DFT results

We ran HSE06 on ordered K0.5Li0.5FeBr4 (P-3) and found that its calculated band-gap energy is 3.00 eV.
We ran r2SCAN on Ca2Ni3Cu intermetallic (R-3m) and found that its reflectivity at 450 nm is 50 %, its reflectivity at 550 nm is 56 %, its reflectivity at 633 nm is 63 % and its reflectivity at 650 nm is 63 %.